Calculated properties

Q: What does DFT (LDA) give for the neutral Zr_Pb defect in Zr2PbC MAX phase (simulation box of 32 atoms)?
A: The density of states N(E) averaged over approximately EF ± 0.4 eV is 0.509 states/eV per atom.

Q: What does DFT-PBEsol give for TaRh3 [P6_3/mmc, No. 194]?
A: The density of states N(E) averaged over approximately EF ± 0.4 eV is 0.706 states/eV per atom.

Q: What does DFT-r2SCAN give for the neutral v_Sb defect in Rh2Sb [Pnma, No. 62] (simulation box of 24 atoms)?
A: The density of states N(E) averaged over approximately EF ± 0.4 eV is 0.807 states/eV per atom.

Task: estimate the DFT-PBEsol result for the Fe_Si defect in Hf5Si3 [P6_3/mcm, No. 193] (16.7% Fe doping).
Answer: density of states N(E) averaged over approximately EF ± 0.4 eV 0.709 states/eV per atom, spin polarization near EF 0.87 %, total magnetic moment per cell 0.598 μ_B and largest atomic spin magnetic moment 0.646 μ_B